First-principles data

Formula & Space group & Functional & Volume per atom [Å³ per atom] \\
\hline
sulfur(IV) fluoride & Fdd2 & r2SCAN+D4 & 15 \\
Ba2 Co1 Fe1 O6 & P-3m1 & r2SCAN+U & 13 \\